Task: estimate the TASK result for WMoSe4 (P-6m2).
Answer: me* 0.54 mₑ

Task: estimate the GGA-PBE result for SnSiO4 (Cmmm).
Answer: me* 0.26 mₑ

Q: What does HSE06@PBE give for monoclinic SnGe3Se4 (#6) ([010] axis strained uniaxially by +0.75%)?
A: The theoretical Eg is 1.1 eV.

Task: estimate the GFN1-xTB (tight binding) result for tetragonal GaAl2As3 (#119) ([001] axis strained uniaxially by +2%).
Answer: average volume per atom 23 Å^3/atom